With RPBE//rev-vdW-DF2, we obtain for the reaction Ru(hfac)2(CO)2* → Ru(hfac)2(CO)* + CO* on Ru(0001) precovered with 0.6 hfac per nm² (1.59 nm² cell, hfac: hexafluoroacetylacetonate) (remark: the top lies below the separated reactants or products) a ΔΔE_TS (covered − clean, each vs. gas phase) of 0.43 eV.
Calculations on interstitial H near the interface of orthorhombic HfO2(100) on amorphous Al2O3 (6.3 Å into the orthorhombic HfO2 from interface 2, bonded to 1 O at charge +1, bonded to 2 Hf at charge -1) with TASK (remark: one site in one model; shallow levels aren't counted; its depth differs with its charge) yield a thermodynamically stable charge state at EF = E_VBM of orthorhombic HfO2 of 1 e and a preferred charge state with EF at the bottom of the conduction band of orthorhombic HfO2 of -1 e.
Calculations on the band of the Si-O stretch of OH bonded to Si (the lower in wavenumber of 2 such; one mode per cell) at the reacting site after the step O-H* + SiMe3(NMe2) → O-SiMe2(NMe2)* + CH4 on amorphous SiO2 with 4.1 OH per nm² (1.5 nm² cell) with r²SCAN+rVV10 (remark: one small patch, and a learned potential made the glass; noisy force constants; the product may have lower forms) yield a Cartesian interatomic force constant along the bond of 26.2 eV/Å².
With HSE06 on r²SCAN+rVV10 geometries, we obtain for perovskite-type BaTiO3 (pseudomorphic (001) layer on LaNiO3, P4mm symmetry) (remark: not checked against measurements) a computed band gap of 3.5 eV.
With r²SCAN on HSE06 geometries, we obtain for La_Hf-Ta_Hf in ferroelectric orthorhombic hafnium oxide (charge -1, spin 1/2, about C1 symmetry, nucleus: Hf with 7 O at 2.03 to 2.27 Å, 3.43 Å from the atom with the most spin) (remark: hardly checked against measurements for such a metal; the electron may be partly the host's own; the isotropic part lacks core polarization) an A_iso(¹⁷⁷Hf) of 5.58 MHz and a ¹⁷⁷Hf dipolar HFC A_dip (A∥ = A_iso + 2A_dip) of 0.17 MHz.
With HSE06, we obtain for an Ar_i center in α-gallium oxide (space group No. 167) an Ar–Ga nearest-neighbour bond length for charge +2 of 2.23 Å and an Ar–O nearest-neighbour bond length for charge 0 of 2.27 Å.
Calculations on an I atom (bonded to Hf; one of 2 alike) of intact adsorbed HfI4 on bare CoSi2(111), ending in a Si-Co-Si trilayer (coverage 0.91 per nm²) with RPBE ΔSCF on r²SCAN+rVV10 geometries (remark: not checked against measurements; at best metastable, as a reacted form is lower) yield an I 3d5/2 binding energy shift relative to I bonded to Hf in gas-phase HfI4 (work function of the adsorbate-free surface added) of -1.78 eV.
With rev-vdW-DF2, we obtain for an ordered monolayer of the silanetriol C6H8O3Si (O-H* + R-Si(OH)3 → O-Si(OH)2R* + H2O, R = phenyl) on hydroxylated rutile SnO2(110), with 4.7 terminal OH and 4.7 bridging OH per nm² (remark: this kind of calculation missed its lab check; sensitive to the slab's thickness; the silanes aren't cross-linked; at one density or more, includes a rearrangement of the surface) a most favorable packing density by energy per molecule (3.11 or 4.66) of 3.11 molecules/nm².
Calculations on an O atom (bonded to 3 Hf at 2.04 to 2.16 Å; 3.1 Å from the defect's centre; 6.1 Å into the amorphous HfO2 from the other interface) at an O vacancy (charge 0; 6.4 Å into the amorphous HfO2 from the interface) in a stack of a-HfO2/1L-WSe2 heterostructure with HSE06 ΔSCF on HSE06+D3(BJ) geometries (remark: atoms' shifts narrowly missed their lab check; one small model of the interface) yield a ΔBE(O 1s) vs. the interior mean of defect-free amorphous HfO2 of -0.07 eV.
Calculations on monoclinic (P21/c) HfO2 with La on 3.12% of the cation sites and V on 3.12% of the cation sites (stress-free, one quasi-random Hf30LaVO64 cell) with r2SCAN (remark: not checked against measurements) yield a ΔE vs. Pca2_1 of -45.0 meV per formula unit.
Calculations on an O atom (neighbours In at 2.09 Å (which has 5 O), In at 2.18 Å (6 O), In at 2.22 Å (6 O), In at 2.27 Å (6 O)) in amorphous In2O3 (sample 7, generated by quenching, no defect introduced) with HSE06 ΔSCF on r²SCAN geometries (remark: not checked against measurements; a learned potential made the glass) yield an oxygen 1s core-level binding energy minus its mean value in the film without defects of -0.04 eV.
Calculations on P occupying a lattice site of Si with additional H near the interface between a film of SiO2 and its Si(001) substrate (depth in Si = 2.7 Å, relative to interface 1) with HSE06 (remark: one site in one model; a metastable level; includes a wider rearrangement of the stack; its depth differs with its charge; this method missed its lab check) yield a trap energy ET − EV for the +2/+1 transition, referenced to the Si valence band of 0.35 eV.
Calculations on Si-H cleavage, SiH2(GeH3)-H cluster for SiGe, HF2⁻ with NH4⁺, aqueous (3 more waters included explicitly, 1 mol dm⁻³ etchant with its components already associated, proceeds associatively) with PBE0-D3(BJ)/SMD//B3LYP-D4 (remark: this method missed its lab check) yield a Gibbs free energy of activation ΔG‡ at 25 °C for the greatest climb from the reactants or any previously reached minimum of 74.4 kJ mol⁻¹ and a common logarithm of the transition-state theory (TST) rate per bond per second with 1 molar pre-associated etchant at 25 °C of -0.2.
Calculations on C diffusion along the Σ9 (114)[1-10] symmetric tilt grain boundary in fcc Rh with RPBE (remark: the same calculation in r2SCAN missed its lab check) yield an excess energy of C on a substitutional site over the most favorable C configuration there of 1.15 eV and an energy difference between interstitial C and the most stable state of C there of 0.00 eV.
Calculations on bulk AlSb (F-43m) in which 3.12% of the aluminum sites are occupied by silicon (impurity density 5.4×10²⁰ cm⁻³) (ordered neutral dopants, r2SCAN+rVV10 lattice parameters of the pristine host, spin-orbit coupling neglected) with HSE06 on r²SCAN geometries (remark: not checked against measurements) yield a doping-induced valence band edge shift (aligned at the host cores) of -0.021 eV, a valence-band-edge spectral weight after doping of 100 %, a silicon character of the valence band edge of 0.4 % and a minority-spin VBM minus majority-spin VBM of 0.009 eV.
With HSE06, we obtain for N on Si's site near the interface of pseudomorphic Si0.75Ge0.25 on Si(001) (2.4 Å into the Si from interface 1, at a site bonded to 4 Si, Fermi level at the VBM of Si0.75Ge0.25, against N2 molecules and Si) (remark: one site in one model; not checked against measurements) a formation energy, charge state +1 of 1.53 eV, a formation energy, charge state 0 of 1.66 eV and a formation energy, charge state -1 of 2.28 eV.